Computed values

PBE predicts that the (100) MnP-type nickel monogermanide surface (8.1 Å film) has a work function of 4.59 eV.